Calculated properties

Q: What does DFT-PBEsol give for Ca2Zn3GaGe4 (#21) (remark: doubtful: it relaxed to a cell whose proportions differ from the given one's by over 8%)?
A: The electronic density of states near the Fermi level (within about 0.4 eV) is 0.238 states/eV per atom.

Q: What does r2SCAN+D3(BJ)-ATM+SOC give for Zr5Si3 (#69)?
A: The electronic density of states near the Fermi level (within about 0.4 eV) is 0.874 states/eV per atom.

Q: What does DFT-PBEsol give for Nb5WC3N3 (#156)?
A: The electronic density of states near the Fermi level (within about 0.4 eV) is 0.378 states/eV per atom.

Task: estimate the hybrid DFT (HSE06) result for Cl substituting for S (next to 3 W) in a sheet of TaW2SnS8 (1 in 32).
Answer: electronic density of states near the Fermi level (within about 0.4 eV) 0.165 states/eV per atom

Q: What does hybrid DFT (HSE06) give for chlorine substituting for selenium (Cl_{Se}) (8-fold site) in Pd3Se2 (#63) (substituted fraction x = 1/12)?
A: The electronic density of states near the Fermi level (within about 0.4 eV) is 0.434 states/eV per atom.

Q: What does hybrid DFT (HSE06) give for a neutral gold vacancy (V_{Au}) (site 3 of 4) in Au4InSi (#2) (supercell size: 36 atoms)?
A: The electronic density of states near the Fermi level (within about 0.4 eV) is 0.264 states/eV per atom.

Q: What does DFT (r2SCAN) give for V substituting for Ta in TiTaCo5Pt (Pmm2) (1 in 4)?
A: The electronic density of states near the Fermi level (within about 0.4 eV) is 0.811 states/eV per atom.

Task: estimate the DFT (LDA) result for a neutral yttrium antisite on the magnesium site (Y_{Mg}) in MgLa2YO (#123) (supercell size: 40 atoms).
Answer: electronic density of states near the Fermi level (within about 0.4 eV) 0.817 states/eV per atom

Task: estimate the DFT (LDA) result for a Re dopant on a Sn site in RhSn₂ (I4/mcm) (1-in-16 replacement).
Answer: electronic density of states near the Fermi level (within about 0.4 eV) 0.531 states/eV per atom

Task: estimate the r2SCAN+SOC result for a neutral tantalum vacancy (Vac_{Ta}) (site 1 of 2) in HfTa2V3C6 (#99) (supercell size: 48 atoms).
Answer: electronic density of states near the Fermi level (within about 0.4 eV) 0.383 states/eV per atom

Task: estimate the WC result for Ba4AgZn3 (#25).
Answer: electronic density of states near the Fermi level (within about 0.4 eV) 0.843 states/eV per atom

Q: What does DFT-PBEsol give for a neutral Al vacancy in Ta2MoAlN2 (P4/nmm) (48-atom cell)?
A: The electronic density of states near the Fermi level (within about 0.4 eV) is 0.292 states/eV per atom.